Calculated properties

| Crystal | Case | Functional | Remark | Isotropic ¹⁷⁷Hf hyperfine coupling a [MHz] | Axial ¹⁷⁷Hf hyperfine coupling b (A∥ = a + 2b) [MHz] |
|---|---|---|---|---|---|
| monoclinic hafnium oxide | N-on-O substitution neighboring a S-on-O substitution, charge 0, spin 1/2, on the O site with 4 Hf at a mean 2.20 Å and the O site with 3 Hf at a mean 2.08 Å, about C1 symmetry, nucleus: Hf with 6 O at 2.04 to 2.25 Å and 1 N at 2.33 Å, 2.33 Å from the atom with the most spin | DD-PBE0 on HSE06 geometries | this charge is never the stable one; the isotropic part lacks core polarization | 52.1 | 8.02 |